First-principles data

Q: What does GGA-PBEsol give for BaGa3Al intermetallic [I4mm]?
A: The bulk modulus B0 is 55 GPa.

Q: What does LDA give for ordered SnS0.25Te0.75 [R-3m]?
A: The wavenumber of the lowest-lying optical phonon at the Brillouin zone centre (negative if imaginary) is -45.97 1/cm.

Task: estimate the r2SCAN+SOC result for BaPdCdGa intermetallic [R3m] (+2% uniaxial strain along [0001], other dimensions held).
Answer: DOS near EF (about ±0.2 eV) 0.575 states/eV per atom, Fermi-surface average of vF 5.139 10⁵ m/s, strain energy Es 1.741 meV atom⁻¹ and tension-positive uniaxial stress 1.077 GPa

Q: What does MACE-MPA-0 (machine-learned potential) give for Ti2CrMn2Fe [C2/m] (on the lattice of Zr2CrMn2Fe) (remark: without LO-TO splitting)?
A: The maximum zone-center phonon frequency (no LO-TO splitting) is 334 1/cm.

Q: What does HSE give for the hafnium palladium antimonide Hf2PdSb3 [P-4m2]?
A: The theoretical band gap is 0.00 eV.

In experiments on LiF (Fm-3m), the refractive index is 1.3943 (single crystal, at 589 nm). In experiments on LiF (phase not stated), the electronic permittivity is 1.96 (4 K).
Task: estimate the LDA result for the lithium fluoride LiF [P6_3/mmc].
Answer: wavenumber of the lowest-lying optical phonon at the Brillouin zone centre (negative if imaginary) 248.2 1/cm, mean clamped-ion dielectric constant 1.965, static refractive index n(0) averaged over directions 1.402 and optical birefringence (extraordinary minus ordinary) 0.004

Task: estimate the r²SCAN result for Ag3AuSe2 [R32] (+1% uniaxial strain along [11-20]).
Answer: strain energy Es 0.158 meV atom⁻¹ and tension-positive uniaxial stress 0.234 GPa

Q: What does HSE give for SrAg2GaSn [Imm2] (remark: without LO-TO splitting)?
A: The maximum zone-center phonon frequency (no LO-TO splitting) is 195 1/cm.

Q: What does GW (G0W0 from HSE06) give for PbS3TeZn3 [P3m1]?
A: The theoretical minimum direct energy gap is 1.744 eV.

Q: What does r²SCAN give for CGe2Si2 [R3m] (+2.4% biaxial strain in the (0001) plane)?
A: The DOS near EF (about ±0.2 eV) is 0.095 states/eV per atom, the strain energy Es is 12.65 meV atom⁻¹ and the direction-averaged in-plane stress σip (positive for tension) is 4.694 GPa.

Q: What does PET-OMat-S (machine-learned potential) give for LaAlS2 [Pmn21]?
A: The bulk modulus B0 is 49 GPa.

Q: What does OFR2 give for the potassium titanium ruthenium fluoride K2TiRuF6 [Fm-3m] (remark: doubtful)?
A: The formation energy from the elements is -2.33 eV atom⁻¹.

Task: estimate the r²SCAN result for the magnesium cadmium telluride MgCd5Te6 [R3].
Answer: mass density 5.341 g cm⁻³, mean nearest-neighbor separation 2.823 Å, length of lattice vector a 8.004 Å, c-axis length 22.73 Å and average of the 4 shortest interatomic distances from the Te site 2.834 Å

Q: What does HSE give for K2NaBi intermetallic [P6_3/mmc] (-3% biaxial strain in the (0001) plane, other dimensions held)?
A: The mean nearest-neighbor separation is 3.449 Å, the shortest K–X distance (X in the first shell) is 3.690 Å and the longest K–neighbour distance in the first coordination sphere is 3.768 Å.

Q: What does rVV10 give for Ge2I6Mn [C2/m]?
A: The volume per atom is 35.7 A^3/atom.

Task: estimate the PET-MAD-S 1.6 (machine-learned potential) result for rock-salt TiC [Fm-3m] (+2% uniaxial strain along [111], other dimensions held) (remark: without LO-TO splitting).
Answer: maximum zone-center phonon frequency (no LO-TO splitting) 451 1/cm

Q: What does PET-MAD-S 1.6 (machine-learned potential) give for KPN2 [Fd-3m]?
A: The bulk modulus B0 is 182 GPa.

Task: estimate the GGA-PBEsol result for Br4Cs5H [I4/m].
Answer: mean clamped-ion dielectric constant 2.733, static refractive index n(0) averaged over directions 1.653 and optical birefringence (extraordinary minus ordinary) -0.001

Task: estimate the HSE result for Pt5In intermetallic [P-62m].
Answer: theoretical band gap 0.00 eV

Q: What does GGA-PBEsol give for the nickel aluminum phosphide NiAlP [F-43m]?
A: The bulk modulus B0 is 148 GPa.

Task: estimate the WC result for the rubidium sodium indium iodide Rb2NaInI4 [P2/m] (+1.5% biaxial strain in the (100) plane, other dimensions held).
Answer: theoretical minimum direct energy gap 2.842 eV

Q: What does r²SCAN give for ordered Sn0.125Si0.875 [P-4m2] (+2.4% biaxial strain in the (001) plane, other dimensions held)?
A: The strain energy Es is 15.23 meV atom⁻¹ and the direction-averaged in-plane stress σip (positive for tension) is 4.453 GPa.

Task: estimate the DD-RSH-CAM result for CaCdOS [P63mc].
Answer: theoretical minimum direct energy gap 3.608 eV

Task: estimate the GGA-PBEsol result for Sr8RuIr3 intermetallic [Pm-3m] (-1% uniaxial strain along [111]).
Answer: DOS near EF (about ±0.4 eV) 0.722 states/eV per atom, strain energy Es 0.195 meV atom⁻¹ and tension-positive uniaxial stress -0.225 GPa

Task: estimate the HSE06+D3(BJ) result for Pt2S2SeSnTe3 [Cm] (remark: doubtful: it relaxed to a cell whose proportions differ from the given one's by over 8%).
Answer: volume per atom 22.1 A^3/atom

Q: What does GGA-PBEsol give for IrIn2 intermetallic [C2/m] (+4.5% biaxial strain in the (001) plane)?
A: The wavenumber of the lowest-lying optical phonon at the Brillouin zone centre (negative if imaginary) is 85.91 1/cm.

Task: estimate the PET-OMat-S (machine-learned potential) result for the titanium sulfide Ti5S4 [I4/m].
Answer: formation energy from the elements -1.29 eV atom⁻¹

When ZnSiP2 (I-42d) is measured, the formation enthalpy is -0.321 eV/atom.
Q: What does WC give for chalcopyrite ZnSiP2 [I-42d]?
A: The formation energy from the elements is -0.32 eV atom⁻¹.

Q: What does GGA-PBEsol give for the magnesium cadmium zinc telluride MgCd2ZnTe4 [P-42m] (remark: doubtful)?
A: The mean clamped-ion dielectric constant is 7.952, the average lattice thermal conductivity at 300 K is 5.168 W m-1 K-1, the in-plane (⊥ c) lattice thermal conductivity at 300 K is 5.303 W m-1 K-1, the κL,c(300 K) is 4.898 W m-1 K-1, the average κL at 300 K (isotopically pure) is 5.265 W m-1 K-1 and the static refractive index n(0) averaged over directions is 2.820.

Q: What does HSE give for AsCuLa2S5 [Ima2]?
A: The theoretical minimum direct energy gap is 2.456 eV.

Q: What does LDA give for the scandium hafnium nitride ScHf2N [Cmmm]?
A: The formation energy from the elements is -1.10 eV atom⁻¹.

Task: estimate the r2SCAN+SOC result for HgNa2Se4Si [I-42m].
Answer: formation energy from the elements -0.80 eV atom⁻¹